Computed values

- hydroxylated wurtzite ZnO(0001) (5.6 bridging OH/nm²), surface Zn atom (bonded to 3 O, and to Cl of the adsorbate; 1.4 Å below the adsorbate-free surface's top heavy atom; one of 2 alike) beside reacted HCl (split into Cl (on Zn) and H (on O)), coverage 0.92 per nm²: PBEsol ΔSCF on r2SCAN+rVV10 geometries (remark: its lab check passed, but had no case like this; the slab has an unscreened polarization field; the slab's own field lowers the top's lines by roughly 0.2 eV against the substrate's; its calibration, in a metal, may not carry over; other products may be lower) binding energy E_b of the zinc 2p3/2 level with respect to the vacuum level of the surface without adsorbates (calibrated to one measured line) 1024.54 eV